Computed values

Crystal & System & Functional & Remark & Result \\
\hline
amorphous TiO2 with 4.1 OH per nm² & MoF6 adsorbed, 1.46 nm² cell, gas at 10 Pa & transition-state theory on rev-vdW-DF2//r2SCAN+rVV10 & not checked against measurements; one patch of a glass that a learned potential made & log10 of the equilibrium fractional coverage by the intact molecule at 250 °C, ignoring reactions -9.3 \\
amorphous SiO2 with 4.1 OH per nm² & MoCl5 adsorbed on a full inhibitor layer of CF3COOH (bound by CF3COOH + OH* → C2O2F3* + H2O; 3.4 per nm²), 1.45 nm² cell, gas at 10 Pa & transition-state theory on HSE06-D3(BJ)//r2SCAN+rVV10 & not checked against measurements; one patch of a glass that a learned potential made; the slab has a lower form; with estimated vibrations & log10 of the equilibrium fractional coverage by the intact molecule at 400 °C, ignoring reactions -9.7 \\